r2SCAN on r2SCAN+rVV10 geometries gives a surface N atom (bonded to H and Ga, and to Si of the adsorbate; accepting an H bond from N, donating an H bond to N; 0.1 Å above the adsorbate-free surface's top heavy atom) beside the adsorbed product of the step N-H* + SiMe3(NMe2) → N-SiMe3* + HNMe2 on (10-10) surface of GaN with one NH2 group bound to each outermost gallium atom and one hydrogen atom to each outermost nitrogen atom (surface coverage 1.01 nm⁻²) (remark: the product may have lower forms) a Bader charge of N (ground state) of -1.76 e and a Bader charge of N (with the core hole, counting its charge) of -1.45 e.

ωB97M-V without VV10//ωB97X-D3(BJ) gives gaseous Te(OH)(OEt) (name: ethoxo(hydroxo)tellurium) (remark: not checked against measurements) a mean static electronic polarizability of 11.0 Å³.

r2SCAN+rVV10 gives the reaction O-H* + SiH3Cl → O-SiH3* + HCl on SiOCH model surface of methylated a-SiO2 (2.8 Si-CH3/nm², 1.4 OH/nm²) (1.45 nm² periodic slab model) (remark: one patch of a glass that a learned potential made; the slab may have a lower form) a Bader charge of the reacting O atom at the transition state of -1.52 e, a Bader charge of the reacting H atom at the transition state of 0.65 e, a Bader charge of the reacting Si atom at the transition state of 2.88 e and a Bader charge of the reacting Cl atom at the transition state of -0.78 e.

r²SCAN gives an O atom (neighbours Ga at 1.83 Å (which has 4 O), Ga at 1.94 Å (5 O), In at 2.17 Å (5 O); 3.33 Å from the defect) at an O vacancy (charge +1; the missing O was bonded to 2 In and 2 Zn; nearest metals In at 1.9 Å, In at 2.3 Å, Zn at 2.3 Å, Zn at 2.4 Å and Zn at 3.4 Å) in amorphous 1:3:2 indium-gallium-zinc oxide (remark: a learned potential made the glass; this form is never the stable one in HSE06) a net s spin on the atom (in its PAW sphere) of 0.005 electrons and a net p spin on the atom (in its PAW sphere) of 0.042 electrons.

PBEsol on HSE06 geometries predicts that an O interstitial (O_{i}) in wurtzite aluminum nitride (charge -1, spin 1/2, about Cs symmetry, nucleus: Al with 4 N at 1.77 to 1.91 Å, 1.77 Å from the atom with the most spin) (remark: this charge is never the stable one; the isotropic part lacks core polarization) has an isotropic ²⁷Al hyperfine coupling a of -23.2 MHz and an axial ²⁷Al hyperfine coupling b (A∥ = a + 2b) of 1.94 MHz.

RPBE gives Cl substituting for Si at the (112)[1-10] symmetric tilt grain boundary in C11b MoSi2 (one solute atom per 0.82 nm²) (remark: not checked against measurements) a Rice-Wang change in the work of separation per solute atom (negative if embrittling) (solute at its most stable site on either fracture surface) of -3.96 eV.

r2SCAN+rVV10 predicts that Sn3 cluster on H-terminated Si(111) (one H per top Si atom) (lowest-energy 3D or upright configuration) has a shortest Sn-Sn distance within the cluster of 2.73 Å, a shortest distance to a surface H atom of 2.21 Å, a net Bader charge on the cluster of 0.18 e, a net Hirshfeld spin moment on the cluster of 0.0 μB and an adhesion energy against the free cluster frozen in this shape (positive if bound) of 0.69 eV.

r2SCAN-D4/SMD//B3LYP-D4 with no outer waters gives the aqueous conversion of [Ce(C2H4O2)(OH)(H2O)7]³⁺ (capped square antiprismatic, singlet, ligand bound by 1 carboxyl O, protonated at carboxyl O) to [Ce(C2H3O2)(H2O)8]³⁺ (capped square antiprismatic, singlet, ligand bound by 1 carboxyl O) (balanced by liquid water; ligand, in any protonation state: acetate) (remark: not checked against measurements) a standard Gibbs energy change at 25 °C of -8.4 kJ/mol.

B3LYP-D4/C-PCM with 12 explicit outer waters predicts that [MoO2F(OH)3]³⁻(aq) (octahedral, S = 1/2) has a mean bond length from Mo to F of 2.185 Å, a mean bond length from Mo to oxo of 1.796 Å, a mean bond length from Mo to hydroxide of 2.087 Å, a number of hydrogen bonds donated to the outer waters of 2 and a number of hydrogen bonds accepted from the outer waters of 12.

r2SCAN ΔSCF predicts that an O atom (neighbours Zn at 1.95 Å (which has 4 O), In at 2.11 Å (5 O), In at 2.15 Å (6 O), In at 2.20 Å (6 O); 2.27 Å from the defect) at an O vacancy holding one H (charge +1; as H on metal; the missing O was bonded to 1 In and 3 Zn; nearest metals Zn at 2.0 Å, Zn at 2.1 Å, Zn at 2.4 Å, In at 2.5 Å and In at 3.0 Å) in amorphous 3:1:1 indium-gallium-zinc oxide (remark: not checked against measurements; a learned potential made the glass; without the cell's charged background, about 0.2 eV higher per unit of positive charge) has a core-level O 1s binding-energy shift (relative to its element's mean in the defect-free film) of 0.41 eV.

r2SCAN on HSE06 geometries predicts that Cu on Si's site in zinc-blende SiGe (space group F-43m) (an ordered alloy, charge 0, spin 1/2, about Cs symmetry, nucleus: Si with 4 Ge at 2.40 Å, 6.07 Å from the atom with the most spin) (remark: not the lowest state that a search found; not HSE06's ground state; probably depends on the cell's size; a mean over unlike nuclei or directions; sensitive to the k-mesh) has a net spin on the atom (in its Voronoi cell) of 0.015 electrons.

HSE06 predicts that interstitial Ga (Ga_{i}) in zinc-blende gallium phosphide (space group #216) (charge 0, spin 1/2, about Cs symmetry, nucleus: P with 4 Ga at 2.33 to 2.36 Å, 5.16 Å from the atom with the most spin) (remark: this charge is never the stable one; the state is in doubt; the isotropic part lacks core polarization) has a principal ³¹P hyperfine value (smallest in size) of 48.3 MHz, a principal ³¹P hyperfine value (middle in size) of 48.3 MHz and a principal ³¹P hyperfine value (largest in size) of 60.5 MHz.

transition-state theory on optB88-vdW//r2SCAN+rVV10 predicts that tricarbonyl(cycloheptatriene)molybdenum adsorbed on a full inhibitor layer of acetylacetone (enol) (bound by Hacac → C5H7O2* + ½ H2; 3.3 per nm²), less one molecule per cell, on clean Mo(110) surface (1.54 nm² periodic slab model) (remark: not checked against measurements; with estimated vibrations) has a Arrhenius activation energy of molecular desorption (250 °C) of 1.34 eV, a log10 of the rate constant of molecular desorption in s⁻¹ (150 °C) of 4.8, a log10 of the rate constant of molecular desorption in s⁻¹ (250 °C) of 7.9 and a log10 of the rate constant of molecular desorption in s⁻¹ (350 °C) of 9.9.

rev-vdW-DF2 predicts that surface-bound CH2CHC on IrSi (011) in the b < a < c axis setting, Si-terminated has a net Bader charge on the adsorbate of -0.91 e, a work function change on adsorption (one adsorbate per 1.57 nm²) of -0.13 eV and a highest harmonic wavenumber of the adsorbate of 3032 cm-1.

HSE06 predicts that an N dangling bond (backed by two Si) near the interface of Si3N4 on Si(001) (0.7 Å into the Si from interface 1, Fermi level at the VBM of Si, against H2 molecules) (remark: one site in one model; not checked against measurements) has a formation energy from the H-passivated site (charge +1) of 1.93 eV and a formation energy from the H-passivated site (charge -1) of 1.98 eV.

HISS gives one C atom replacing Si in the vicinity of the SiO2/4H-SiC(1-100) interface (in 4H-SiC, 2.8 Å from interface 1, site coordinated by 4 C) (remark: one site in one model; not converged with the cell's size; the same calculation in HSE06 missed its lab check) an effective correlation energy U (charge -1) of 0.04 eV.

r2SCAN-D4//ωB97X-D3(BJ) predicts that gaseous Ti(SH)2 (name: bis(sulfanyl)titanium) (remark: not checked against measurements; a ground state's spin is unsure) has an adiabatic electron affinity of 1.16 eV.

optB86b-vdW on r2SCAN geometries predicts that substitutional Al on the B site (AlB) in zirconium diboride (space group #191) (rich limits from the elemental reference phases or the onset of spontaneous vacancy formation, neglecting secondary compound phases) (remark: not checked against measurements; may not be converged with the cell's size) has a solution energy (Zr-rich, Al from bulk Al) of 1.77 eV and a solution energy (B-rich, Al from bulk Al) of 3.35 eV.

r²SCAN predicts that an In atom (bonded to 5 O; 3.31 Å from the defect) at interstitial H (charge +1; as a hydroxyl; nearest metals Ga at 2.5 Å, In at 2.7 Å, In at 2.8 Å, Ga at 3.1 Å and In at 3.1 Å) in amorphous InGaZnO4 (remark: such values missed their lab check, which had only other elements; a learned potential made the glass) has a quadrupole coupling C_Q of ¹¹⁵In of 114 MHz and a field-gradient asymmetry η of 0.17.

r²SCAN predicts that Mo on Ru's site in Ru (space group P63/mmc) has a relaxation volume (216-site supercell) of 2.0 Å³, a distance from the defect atom to the nearest Ru atom of 2.65 Å and a Bader charge of the Mo defect atom of 0.85 e.

r2SCAN+rVV10//rev-vdW-DF2 predicts that the reaction of the adsorbed tetramethylethylenediamine complex Co(tmeda)Cl2 with adsorbed Al(C2H5)3 to yield the adsorbates Co(tmeda)Cl and Al(C2H5)3Cl on CoAl(110) terminated by aluminum and cobalt (tmeda: tetramethylethylenediamine) (remark: the same calculation in rev-vdW-DF2 missed its lab check; the energy of spin polarization is rev-vdW-DF2's; may be too high, as its change with spin is borrowed; only an estimate, as no saddle converged; the slab's lower magnetic state isn't used) has an activation barrier from the separately adsorbed reactants of 1.02 eV.

r2SCAN+rVV10 gives a single O adatom on 2% biaxially tensile-strained freestanding monolayer 2H-WS2 (remark: not checked against measurements) a formation energy when neutral (from O2 gas) of -0.47 eV.

LAK + Boltzmann transport with a constant mean free path predicts that fluorite-type PtIn2 (after r2SCAN structural relaxation) (remark: the same calculation in r2SCAN missed its lab check) has an ordinary weak-field Hall coefficient at 295 K (negative if electron-like) of 0.653 ×10⁻¹⁰ m³/C.

r²SCAN predicts that an O atom (bonded to 4 Zn; 3.27 Å from the defect) at an O vacancy (charge +2; the missing O was bonded to 1 In, 2 Ga and 1 Zn; nearest metals Zn at 2.3 Å, In at 2.6 Å, Ga at 2.8 Å, Ga at 2.9 Å and Ga at 3.1 Å) in amorphous In-Ga-Zn oxide (In:Ga:Zn = 1:3:6) (remark: not checked against measurements; a learned potential made the glass; without the cell's charged background, about 0.2 eV higher per unit of positive charge; with the core hole its sign may differ) has an initial-state O 1s binding-energy shift (relative to its element's mean in the defect-free film) of 0.11 eV and an initial-state O 1s binding-energy shift (relative to the same atom without the defect) of 0.14 eV.